rhombohedral TaBiBa2O6 (R-3, #148), at a pressure of 2 GPa by PBEsol => volume 15.4 Å³/atom